| compound | case | theory | remark | single-atom adsorption strength relative to the gas-phase atom (higher = more strongly bound) [eV] |
|---|---|---|---|---|
| single Pd adatom on α-cristobalite SiO2(101) with 2.4 OSiMe3 and 2.4 OH per nm² | unreacted with the surface | rev-vdW-DF2 | the same calculation in r2SCAN+rVV10 missed its lab check; may include a change of the surface itself; an atom lies within the surface; rests on an intact structure that is metastable against reacting with the surface | 1.55 |